Calculated properties

ωB97M-V/SMD//B3LYP-D4 run on first intermediate in the aqueous cleavage of the Si-N bond of SiF3-NHSiH3 (a cluster model of silicon nitride) by acid hydrolysis with H3O⁺, 3 further explicit waters, etchant at 1 mol/L, associative path; at this point: adduct finished: Si-N Wiberg bond order (bond to the leaving group) = 0.76, intrinsic atomic orbital charge on the central Si = 1.99 e, intrinsic atomic orbital charge on the leaving N = -1.18 e, Si-O Wiberg bond order (new bond) = 0.38